* TlIn5S6 (P21/m): derived from AMSET without the carriers' screening of phonons (r2SCAN's bands fitted to HSE06's, with spin-orbit coupling), and from the phonons' Boltzmann equation (r2SCAN+rVV10) figure of merit zT at 900 K and optimal electron doping, with κ_l scaled from its 300 K value 0.718
* CaSnCl4 (C2/m): perturbation theory (r2SCAN) AMSET input high-frequency relative permittivity 3.4